- self-trapped-hole peroxide state (q = +2) in amorphous InGaZnO4 quenched at 3 K/ps, residing within a few Å of an O atom with states at the top of the valence band, original first shell: 1 Ga at 1.82 Å, 2 Zn at 1.89 and 1.90 Å: DD-PBE0 (remark: a learned potential made the glass; not checked against measurements, and a related check on crystals missed; one site in one model) E_CBM - E(+2/0) 2.13 eV, E(+2/0) - E_VBM 1.55 eV
- nitrogen-on-oxygen substitutional defect in amorphous indium-gallium-zinc oxide (In:Ga:Zn molar ratio of 3:1:1), O site, d(O–In) = 2.12, 2.24, 2.34, 2.37 Å in the pristine structure: hybrid DFT (HSE06) (remark: a learned potential made the glass; not checked against measurements, and a related check on crystals missed; the RPA puts such levels lower in energy; one site in one model; includes a lasting rearrangement of the glass) E_CBM - E(+1/-1) 0.35 eV
- fluorine-on-oxygen substitutional defect in amorphous indium-gallium-zinc oxide (In:Ga:Zn molar ratio of 1:2:1), O site, original bond lengths 1.99 Å (Zn), 2.16 Å (In), 2.18 Å (Ga), 2.23 Å (In): hybrid DFT (HSE06) (remark: a learned potential made the glass; not checked against measurements; one site in one model; includes a lasting rearrangement of the glass) E_CBM - E(+1/-1) -0.47 eV
- nitrogen-on-oxygen substitutional defect in amorphous indium-gallium-zinc oxide (In:Ga:Zn molar ratio of 2:3:1), O site, first coordination shell in the undefected structure: 2 Ga (1.84, 1.87 Å) + 1 In (2.07 Å): HISS (remark: a learned potential made the glass; not checked against measurements, and a related check on crystals missed; one site in one model) E_CBM - E(+1/-1) 1.88 eV, E(+1/-1) - E_VBM 1.77 eV